With PBE, we obtain for cubic MgPt₆Ag (Fm3̄m) a mass per unit volume of 17.09 g/cm^3, a formation energy ΔEcp relative to the most competing phases of 49 meV per atom, a cohesion energy of 4.93 eV per atom and a density of states at the Fermi energy of 0.96 per eV per atom.

Calculations on cubic MgInF₃ (Pm3̄m) with r2SCAN+rVV10 yield a mass per unit volume of 4.89 g/cm^3, a formation energy ΔEcp relative to the most competing phases of 93 meV per atom and a cohesion energy of 4.41 eV per atom.

With r2SCAN, we obtain for orthorhombic CsAgBeS₂ (Cmme) a mass per unit volume of 4.27 g/cm^3, a formation energy ΔEcp relative to the most competing phases of -13 meV per atom and a cohesion energy of 3.65 eV per atom.

With PBE, we obtain for B1 titanium carbide a mass per unit volume of 4.89 g/cm^3, a cohesion energy of 7.40 eV per atom and a density of states at the Fermi energy of 0.14 per eV per atom. In the lab, TiC (Fm-3m) shows a density of 4.93 g/cm³ (cubic, 293 K) and a cohesive energy of 7.15 eV per atom (NaCl type).

With PBE, we obtain for trigonal Ba₂Ir (P3̄m1) a mass per unit volume of 5.79 g/cm^3, a cohesion energy of 3.81 eV per atom and a density of states at the Fermi energy of 0.80 per eV per atom.

With r2SCAN+rVV10, we obtain for monoclinic KHgSbS₃ (C2/c) a mass per unit volume of 4.80 g/cm^3, a formation energy ΔEcp relative to the most competing phases of 1 meV per atom and a cohesion energy of 2.94 eV per atom.

Calculations on tetragonal LiCuO₂ (I4₁/amd) with r2SCAN yield a mass per unit volume of 4.65 g/cm^3 and a cohesion energy of 4.03 eV per atom.

Calculations on CsCl-type ScPd with r2SCAN+rVV10 yield a mass per unit volume of 7.11 g/cm^3, a formation energy ΔEcp relative to the most competing phases of -69 meV per atom, a cohesion energy of 5.23 eV per atom and a density of states at the Fermi energy of 0.59 per eV per atom.